Calculated properties

With r²SCAN, we obtain for nitrogen on the oxygen site near the interface of a-HfO2 on a-SiO2 (0.7 Å into the amorphous HfO2 from interface 1, at a site bonded to 1 Hf + 1 Si) (remark: one site in one model; a metastable level in HSE06; the glass itself may hold the carrier; the same calculation in HSE06 missed its lab check) a transition level above valence band of amorphous HfO2 (+1/0) of 0.71 eV and a transition level above valence band of amorphous HfO2 (0/-1) of 0.84 eV.